At the PBE level, a free-standing 2D crystal of ZrTiTe2P (remark: doubtful: it includes the strain energy of another functional's geometry) shows an E_mix (reference: Ti2Te2P and Zr2Te2P sheets of the same type) of 24.44 meV/atom. At the LDA level, a free-standing 2D crystal of ZrTi3Te4P2 (remark: doubtful: it includes the strain energy of another functional's geometry) shows an E_mix (reference: Ti2Te2P and Zr2Te2P sheets of the same type) of 14.47 meV/atom. According to PBE, a free-standing 2D crystal of Zr3TiTe4P2 (remark: doubtful: it includes the strain energy of another functional's geometry) has an E_mix (reference: Ti2Te2P and Zr2Te2P sheets of the same type) of 12.13 meV/atom.